Compound	Space group	System	Theory	Defect formation energy at mid-gap [eV]
Mg3WO6	R-3	missing Mg atom, under the most favorable growth conditions for the defect	r²SCAN with HSE06 band edges	1.98